Calculated properties

* amorphous In-Ga-Zn-O (In:Ga:Zn = 3:2:1), O atom (bonded to 2 In and 1 Zn; to 2 In and 2 Zn without the defect; 3.17 Å from the defect) at an O vacancy (charge +2; the missing O was bonded to 1 In, 1 Ga and 2 Zn; nearest metals Ga at 2.3 Å, Zn at 2.3 Å, Zn at 2.5 Å, In at 2.6 Å and Zn at 3.1 Å): HSE06 on r2SCAN geometries (remark: such values missed their lab check; a learned potential made the glass) quadrupole coupling C_Q of ¹⁷O 5.37 MHz
* β-Si3N4(0001) slab capped with 6.0 OH/nm² and 6.0 NH/nm², etch step (*N)2Si(OH)2 + H2O(g) + H2O(g) → (*N)Si(OH)3 + *NH + H2O(g) (H2O breaking the Si-N back bond, with a second H2O as the proton's relay; once the site has reacted with 1 H2O; the site also has a dative bond to *NH2), 1.50 nm² cell: r2SCAN+rVV10 (remark: includes the relief of any strain from the step before; the surface is metastable, as it has a lower form) length of the new Si-O bond in the product 1.77 Å, length of the new N-H bond in the product 1.04 Å
* monoclinic HfO2 [P21/c], S on O's site next to interstitial F, charge 0, spin 1/2, on the O site with 3 Hf at a mean 2.08 Å, about C1 symmetry, nucleus: O with 4 Hf at 2.16 to 2.31 Å, 2.94 Å from the atom with the most spin: HSE06 (remark: this charge is never the stable one) isotropic ¹⁷O hyperfine coupling a -9.99 MHz, axial ¹⁷O hyperfine coupling b (A∥ = a + 2b) -3.05 MHz, net spin on the atom (in its Voronoi cell) 0.021 electrons, net s spin on the atom (in its PAW sphere) 0.001 electrons, net p spin on the atom (in its PAW sphere) 0.014 electrons
* a-GaZnO (Ga:Zn = 1:2), O atom (bonded to 1 Ga and 2 Zn; 1.72 Å from the defect) at interstitial H (charge -1; as a hydroxyl; nearest metals Ga at 2.4 Å, Ga at 2.5 Å, Zn at 2.8 Å, Ga at 2.8 Å and Zn at 3.3 Å): r2SCAN (remark: such values missed their lab check; a learned potential made the glass; it may ionize in a larger cell; metals trap two of the electrons, and in HSE06 such forms are almost never as stable as charge +1; includes a lasting rearrangement of the glass; the sign means little, as η is near 1) quadrupole coupling C_Q of ¹⁷O -2.76 MHz, field-gradient asymmetry η 0.90
* a-GaZnO (Ga:Zn = 5:1), O atom (bonded to 3 Ga; 2.99 Å from the defect) (the lower in coupling of 2 such) at interstitial H (charge -1; as H on metal; nearest metals Ga at 1.6 Å, Zn at 1.9 Å, Ga at 3.0 Å, Ga at 3.2 Å and Ga at 3.2 Å): LAK on r2SCAN geometries (remark: such values missed their lab check; a learned potential made the glass; usually not the lowest form at this charge) quadrupole coupling C_Q of ¹⁷O 3.50 MHz
* (2×1) Si0.5Ge0.5(100) with one hydrogen atom chemisorbed on each atom of the surface dimers, etch step (*Ge)(*Si)(*SiH)GeF + HF(g) + H2O(g) → (*Ge)(*SiH)GeF2 + *SiH + H2O(g) (HF breaking the Ge-Si back bond, with H2O as the proton's relay), at the Ge that starts bonded to F at 1.77, Si at 2.40, Si at 2.47 and Ge at 2.44 Å, whose 2.40 Å bond breaks, 1.22 nm² cell: r2SCAN+rVV10 (remark: one random arrangement of the alloy) zero-point correction to the activation barrier (from the adsorbed state) -0.13 eV, zero-point correction to the transition-state energy (relative to the separated reactants) 0.04 eV, zero-point correction to the co-adsorption energy of both molecules before reaction 0.16 eV, zero-point correction to the reaction energy (from the separated reactants to the separated products) 0.01 eV
* AlN(10-10), with one NH2 on each top Al and one H on each top N, reaction N-H* + N-Al(NH2)2* → (N)2Al(NH2)* + NH3 (condensation; following N-H* + AlMe3 → N-AlMe2* + CH4 and then N-AlMe2* + NH3 → N-AlMe(NH2)* + CH4 and then N-AlMe(NH2)* + NH3 → N-Al(NH2)2* + CH4; the grafted Al is bonded to one N and one NH2 of the surface), 0.93 nm² cell: r2SCAN+rVV10 (remark: may be largely strain) length of the new Al-N bond in the product 1.83 Å
* hydroxylated ZnO(10-10) (wurtzite) with 3.0 terminal OH, 3.0 bridging OH and 3.0 H2O per square nanometre, reaction O-H* + Sn(NMe2)4 → O-Sn(NMe2)3* + HNMe2 (first ligand exchange), 1.34 nm² cell: rev-vdW-DF2//r2SCAN+rVV10 (remark: r2SCAN+rVV10 missed its lab check on barriers; a barrierless path may exist) activation barrier (from the adsorbed state) 0.00 eV, transition-state energy (relative to the separated reactants) -1.03 eV, reverse barrier (from the adsorbed products) 0.10 eV, overall barrier (largest rise from any state to a later one, desorption included) 0.31 eV
* NiCl2(10-14), reaction Ni(CH3COO)2* → Ni vacancy + Ni(CH3COO)2(g) at a top Ni atom (originally bonded to 5 Cl), 1.44 nm² cell: rev-vdW-DF2//r2SCAN+rVV10 (remark: not checked against measurements; a structure isn't fully relaxed; another spin state is close in energy) desorption energy of the etch product 1.96 eV
* third intermediate in the aqueous cleavage of the Ti-O bond of TiF3-OSi(OH)3 (a cluster model of a silicate of Ti) by HF2⁻, 3 further explicit waters, etchant at 1 mol/L, a path on which the metal first binds the new group; at this point: with the bond whole and a new group other than water on the metal: ωB97M-V/SMD//B3LYP-D4 Ti-O Wiberg bond order (bond to the leaving group) 0.27, intrinsic atomic orbital charge on the central Ti 1.66 e, intrinsic atomic orbital charge on the leaving O -0.89 e
* polar orthorhombic (Pca21) Hf0.5Zr0.5O2 with Ga on 3.12% of the cation sites and P on 3.12% of the cation sites, stress-free, one quasi-random Hf15Zr15GaPO64 cell, lowest unconstrained path found for polarization reversal in 32 formula units: PBEsol (remark: not checked against measurements) switching barrier 17.0 meV per formula unit
* amorphous HfO2/amorphous InGa3Zn2O8 heterostructure, O atom (bonded to 1 Si at 1.62 Å, 1 Ga at 2.16 Å and 1 In at 2.18 Å; bonded to the added Si; 2.5 Å into the amorphous InGa3Zn2O8 from the interface) at Si on Ga's site with added H (charge +2; 1.8 Å into the amorphous InGa3Zn2O8 from the interface) in a stack: r2SCAN ΔSCF on HSE06 geometries (remark: atoms' shifts narrowly missed their lab check; one small model of the interface; includes a wider rearrangement of the stack) core-level O 1s binding-energy shift (relative to the mean line inside the amorphous InGa3Zn2O8 without the defect) 0.71 eV
* thermal ALD of Rh on Rh(100) from Rh(acac)(CO)2, then H2O, doses: 10 Pa for 2 s then 100 Pa for 10 s, with 5 s purges, acac: acetylacetonate: a mean-field microkinetic model on rev-vdW-DF2 (worse than guessing on published processes) (remark: this model missed its lab check; the model has no sink for the precursor's carbon, so any that stays limits growth; saturation is unsure, as dense layers rebuild the surface; self-limited growth, with solid C favoured) net Rh growth per cycle (200 °C) 1.5 atoms/nm²
* Mo [Im-3m], interstitial-interstitial H–O complex, 108-site supercell, 2.29 Å apart, sharing 1 host neighbour, H beside 4 Mo, O beside 4 Mo: r2SCAN change in the relaxation volume on pairing 0.8 Å³, largest displacement of a host atom 0.29 Å, Bader charge of H -0.51 e, shortest H-Mo distance 1.86 Å, Bader charge of O -1.23 e, shortest O-Mo distance 1.94 Å
* a-InZnO (In:Zn = 1:5), Zn atom (bonded to 4 O; 3.64 Å from the defect) at an O vacancy (charge +2; the missing O was bonded to 3 In and 1 Zn; nearest metals In at 2.3 Å, In at 2.4 Å, In at 2.7 Å, Zn at 2.8 Å and Zn at 3.2 Å): r2SCAN (remark: not checked against measurements; a learned potential made the glass; without the cell's charged background, about 0.2 eV higher per unit of positive charge; with the core hole its sign may differ) initial-state Zn 1s binding-energy shift (relative to its element's mean in the defect-free film) 0.19 eV, initial-state Zn 1s binding-energy shift (relative to the same atom without the defect) 0.07 eV
* 2H-WSe2 [P63/mmc], H_i–O_Se center, 2H polytype, at the measured lattice, charge 0, C3v symmetry, local vibrational mode: the 3rd highest of 4: PBEsol harmonic wavenumber (72-site cell, one k-point) 435 cm-1
* amorphous GeSe2, one HF molecule, at one cell's bottleneck, centred 2.61 Å from the nearest atom of the undisturbed glass, closest contact H to Se 2.14 Å: transition-state theory on r2SCAN+rVV10 (remark: not checked against measurements; a learned potential made the glass; uncertain by an order of magnitude or more; a real film may be far more permeable) log10 of the permeability in mol/(m s Pa) (that cell's, dilute gas, 200 °C) -15.0, log10 of the permeability in mol/(m s Pa) (that cell's, dilute gas, 400 °C) -14.9
* a-InZnO (In:Zn = 5:1), O atom (bonded to 3 In; 3.26 Å from the defect) at an O vacancy holding one H (charge +1; as H on metal; the missing O was bonded to 3 In; nearest metals In at 2.0 Å, In at 2.3 Å, In at 2.3 Å, Zn at 3.0 Å and In at 3.4 Å): r2SCAN (remark: not checked against measurements; a learned potential made the glass; without the cell's charged background, about 0.2 eV higher per unit of positive charge; with the core hole its sign may differ) initial-state O 1s binding-energy shift (relative to its element's mean in the defect-free film) -0.46 eV, initial-state O 1s binding-energy shift (relative to the same atom without the defect) 0.20 eV
* RuO2 [P42/mnm], F trapped at a vacancy of O, F next to 3 Ru and 1 O, including the vacancy's formation, F taken from F2 gas, removed O referred to the pure element: RPBE on rescaled r2SCAN geometries (remark: not checked against measurements; run without spin, though r2SCAN would give the crystal moments) solution energy (without zero-point energy) -0.60 eV, solution energy (with zero-point energy from r2SCAN) -0.56 eV
* corundum (Al2O3), Ge_Al defect, net spin 0 μB at charge -1 and 1 μB at charge -2: r2SCAN (remark: one charge is never the lowest (negative U); from an extrapolated curve; such values missed their lab check) relaxation energy (charge -2, from the geometry of charge -1) 1.83 eV, Huang Rhys factor (charge -2, from the geometry of charge -1) 61
* TaN [P-6m2], sulfur trapped by the nitrogen vacancy, S next to 6 Ta and 8 N: r2SCAN+rVV10 on rescaled r2SCAN geometries (remark: not checked against measurements; the small cell strains the interstitial, raising its energy) binding energy of interstitial S to the vacancy (positive if they attract, without zero-point energy) 9.10 eV, binding energy of interstitial S to the vacancy (positive if they attract, with zero-point energy from r2SCAN) 9.09 eV
* interstitial C near the interface of SiO2 on 4H-SiC(1-100), 1.1 Å into the amorphous SiO2 from interface 1, bonded to 1 C + 1 O at charge +2, bonded to 1 O + 2 Si at charge -2: TASK (remark: one site in one model; shallow levels aren't counted; includes a wider rearrangement of the stack; its rebonding leaves an atom further out short of a bond; the defect moves or rebonds away from this site; its depth differs with its charge) stable charge with the Fermi level at the VBM of 4H-SiC 1 e
* reaction Al(CH3CH(CH2)CH3)3* → Al(CH3CH(CH2)CH3)2* + CH3CH(CH2)CH3* on Al-terminated RuAl(100) precovered with 6.2 CO per nm², 1.61 nm² cell: r2SCAN+rVV10//rev-vdW-DF2 (remark: the same calculation in rev-vdW-DF2 missed its lab check on clean surfaces' barriers; the barrier may be far too high, as the path may not begin at the reactant's lowest pose; the layer rearranges into a higher form than its reference, and a lower one may exist; any barrier to entering the layer is left out; only an estimate, as no saddle converged) energy of the transition state relative to the gas-phase reactant -0.47 eV
* amorphous In-Ga-Zn-O (In:Ga:Zn = 2:1:2), O atom (bonded to 2 In, 1 Ga and 1 Zn; 3.84 Å from the defect) at an O vacancy (charge 0; the missing O was bonded to 2 In and 1 Zn; nearest metals In at 1.9 Å, Zn at 2.3 Å, Zn at 2.6 Å, In at 2.7 Å and Zn at 3.2 Å): HSE06 on r2SCAN geometries (remark: such values missed their lab check; a learned potential made the glass; it may ionize in a larger cell) quadrupole coupling C_Q of ¹⁷O -1.66 MHz
* protonolysis reaction TaCl2F3(g) + HCl(g) → TaCl3F2(g) + HF(g): ωB97X-D3(BJ) Ta-F distance (reacting bond in the first reactant) 1.88 Å, Ta-F Mayer bond order (reacting bond in the first reactant) 1.05, Hirshfeld charge on the Ta in the first reactant 0.83 e, H-Cl distance (reacting bond in the second reactant) 1.28 Å, H-Cl Mayer bond order (reacting bond in the second reactant) 0.99
* amorphous Ta2O5 network, reaction Ta-O + H2S → Ta-SH + H-O of one molecule with one Ta-O bond, at one 1.84 Å bond picked for a low transition state, with the attacked Ta bonded to 6 O, and the leaving O to 2 Ta at an angle of 141° to the bond, in the product: r2SCAN+rVV10 (remark: a learned potential made the glass; other bonds change too; the attacked bond doesn't fully break) Bader charge of the attacked Ta 2.94 e, Bader charge of the leaving O -1.28 e, Bader charge of the molecule's S -0.39 e, Bader charge of the transferred H 0.66 e
* IrSi [Pnma], Nb_Si defect: RPBE on r2SCAN geometries (remark: not checked against measurements) solution energy (against bulk Nb and bulk Si) 1.33 eV
* a Ge vacancy near the interface of SiO2 on Ge(001), 3.4 Å into the Ge from interface 1, at a site bonded to 4 Ge: HISS (remark: one site in one model; a nearby site is lower; a lower state of another sort isn't counted; not converged with the cell's size; the same calculation in HSE06 missed its lab check) transition level above valence band of Ge (0/-1) 0.15 eV
* clean Co(0001), reaction GaMe3 → GaMe2* + Me* (dissociative adsorption), 0.84 nm² cell: r2SCAN+rVV10 zero-point correction to the adsorption energy before reaction -0.02 eV, zero-point correction to the reaction energy (from the separated reactants to the product) -0.02 eV
* a-InGaO (In:Ga = 2:1), hydroxyl's O at an O vacancy holding two H (charge +2): LAK ΔSCF on r2SCAN geometries (remark: a learned potential made the glass; some sites include a lasting rearrangement of the glass) scatter (1σ) of the core-level O 1s binding-energy shift (over 8 sites) 0.41 eV
* V_O–N complex near the a-HfO2/a-In3GaZn2O8 interface, 6.4 Å into the amorphous In3GaZn2O8 from interface 1: HISS (remark: one site in one model; a lower structure may be missing; the defect moves or rebonds away from this site; includes a wider rearrangement of the stack; its depth differs with its charge; not checked against measurements) binding energy (positive if bound) relative to a free N atom (Fermi level at the VBM of amorphous In3GaZn2O8) 6.20 eV, binding energy (positive if bound) relative to a free N atom (Fermi level at mid-gap of amorphous In3GaZn2O8) 1.72 eV
* aqueous conversion of [Hf(C2H3O2)2(H2O)4]²⁺ (dodecahedral, singlet, ligand bound by 4 carboxyl O) to [Hf(C2H3O2)2(H2O)6]²⁺ (dodecahedral, singlet, ligand bound by 2 carboxyl O), balanced by liquid water; ligand, in any protonation state: acetate: PBE0-D3(BJ)/SMD//B3LYP-D4 with no outer waters (remark: not checked against measurements) standard Gibbs energy change at 25 °C 26.1 kJ/mol